DFT results

20 µm thick 3C-AlGa3N4 layer doped at 9 × 10¹⁵ cm⁻³ by Band-to-band tunnelling model with HSE06 gap and PBE momentum matrix elements → log10 of the tunneling current at the breakdown voltage -19.6 A/cm²
2H-SiC (thickness 20 µm, doping 4e15 cm⁻³) by VASP (mBJ) (remark: an upper limit) → log10 of the tunneling current at the breakdown voltage -20 A/cm²
0.6-micron-thick Al3GaP4 with 1E15/cm³ doping by VASP (PBE) (remark: an upper limit) → log10 of the tunneling current at the breakdown voltage -20 A/cm²
0.66 µm of Al3InP4, doped to 1e15 cm⁻³ by band-to-band tunnelling in the simulated diode, from HSE06-matched PBE bands (remark: an upper limit) → log10 of the tunneling current at the breakdown voltage -20 A/cm²
20 µm thick 3C-BN layer doped at 2.5 × 10¹⁵ cm⁻³ by VASP (mBJ) (remark: an upper limit) → log10 of the tunneling current at the breakdown voltage -20 A/cm²
1.4-micron GaP layer with 1.5E16/cm³ doping by VASP (mBJ) (remark: an upper limit) → log10 of the tunneling current at the breakdown voltage -20 A/cm²
1.3-micron InP layer with 1.5E16/cm³ doping by band-to-band tunnelling in the simulated diode, from HSE06-matched PBE bands → log10 of the tunneling current at the breakdown voltage -11.4 A/cm²
2H-BP film 10 microns thick doped at 1 x 10^16 cm^-3 by VASP (PBE) (remark: an upper limit) → log10 of the tunneling current at the breakdown voltage -20 A/cm²
0.96-micron-thick Al2AsSb with 1E15/cm³ doping by band-to-band tunnelling in the simulated diode, from HSE06-matched PBE bands (remark: an upper limit) → log10 of the tunneling current at the breakdown voltage -20 A/cm²
10 µm thick 3C-C layer with a doping concentration of 5 × 10¹⁵ cm⁻³ by VASP (PBE) (remark: an upper limit) → log10 of the tunneling current at the breakdown voltage -20 A/cm²
1 µm of Al4As3Sb, doped to 1e15 cm⁻³ by band-to-band tunnelling in the simulated diode, from HSE06-matched PBE bands (remark: an upper limit) → log10 of the tunneling current at the breakdown voltage -20 A/cm²
1.7 µm of In4AsP3, doped to 1e15 cm⁻³ by band-to-band tunnelling in the simulated diode, from HSE06-matched PBE bands → log10 of the tunneling current at the breakdown voltage -7.52 A/cm²